According to r2SCAN, Hf3Ti4As4 in Immm has an electronic density of states at the Fermi level N(E_F) of 0.49 per eV per atom.

At the r2SCAN level, Sr2Pd2Zn3 in No. 12 (remark: metallic, and in good metals electrons carry most of the heat) shows a B/G of 2.39, a longitudinal speed of sound of 3.78 km/s, a transverse sound velocity of 1.96 km/s, an average sound velocity of 2.19 km/s, a Debye temperature of 233 K and a minimum phonon thermal conductivity of 0.55 W/(m K).